| Compound | Symmetry | System | Functional | Remark | Result |
|---|---|---|---|---|---|
| AlAg3S4 | Pc | - | r2SCAN | - | N(E) within ~0.4 eV of E_F 0.571 states/eV per atom; energy per atom referenced to the I-42m atomic arrangement 6.804 meV atom⁻¹ |
| GaAlCu3NiHf2 | P3m1 | - | vdW-DF3-opt2 | - | N(E) within ~0.4 eV of E_F 0.439 states/eV per atom |
| Cu2SnTe3 | Cmc21 | +1% biaxial strain in the (001) plane | r2SCAN | - | N(E) within ~0.4 eV of E_F 0.258 states/eV per atom; strain energy 1.705 meV atom⁻¹; average in-plane normal stress (+ tensile, − compressive) 1.032 GPa |
| Hf4Pd4BiSb3 | Fmm2 | on the lattice of Hf4Ni4BiSb3 | LDA | - | N(E) within ~0.4 eV of E_F 0.653 states/eV per atom |
| Au3Ir3Mo2 | Pmmn | - | r2SCAN | - | N(E) within ~0.4 eV of E_F 0.773 states/eV per atom |
| Ba2MnSe4 | Fmmm | - | BEEF-vdW | not the ground state | N(E) within ~0.4 eV of E_F 0.708 states/eV per atom; largest single-site spin moment (m_max) 3.164 Bohr magnetons |
| Ta4Te7S | Pm | - | TASK | - | N(E) within ~0.4 eV of E_F 0.441 states/eV per atom |
| Mo2PtNiSi2 | F-43m | - | optPBE-vdW | - | N(E) within ~0.4 eV of E_F 1.039 states/eV per atom; spin polarisation in the vicinity of the Fermi level 9.53 %; largest single-site spin moment (m_max) 0.874 Bohr magnetons |
| V2Mo3HfN6 | P3m1 | - | PBEsol | - | N(E) within ~0.4 eV of E_F 0.428 states/eV per atom |
| AgSb2F12 | P-1 | - | GAM | doubtful: the average over energy may be far from the value at the Fermi level itself, and can even change the other way | N(E) within ~0.4 eV of E_F 0.256 states/eV per atom |
| FeSrN2 | Cmce | under biaxial strain of +0.75% in the (100) plane | PBEsol | - | N(E) within ~0.4 eV of E_F 0.627 states/eV per atom; strain energy 0.880 meV atom⁻¹; average in-plane normal stress (+ tensile, − compressive) 1.600 GPa |
| LuNi2Ge2 | I4/mmm | - | PBEsol | - | N(E) within ~0.4 eV of E_F 0.664 states/eV per atom |
| Fe2Ru9Cu | P4/mmm | -0.75% biaxial strain in the (001) plane | LDA | - | N(E) within ~0.4 eV of E_F 1.165 states/eV per atom; largest single-site spin moment (m_max) 0.000 Bohr magnetons |
| Zr4S5Se2Te | P3m1 | at 6 GPa | LDA | doubtful: the average over energy may be far from the value at the Fermi level itself, and can even change the other way | N(E) within ~0.4 eV of E_F 0.462 states/eV per atom |
| Y2LaCaTe4 | Imma | Imma-type order, 46% pairs of dissimilar atoms | r2SCAN | - | N(E) within ~0.4 eV of E_F 0.526 states/eV per atom; energy per atom referenced to the P2/m atomic arrangement 0.002 meV atom⁻¹ |
| Ti9O17 | P-1 | under biaxial strain of -2% in the (010) plane | BEEF-vdW | - | N(E) within ~0.4 eV of E_F 0.508 states/eV per atom |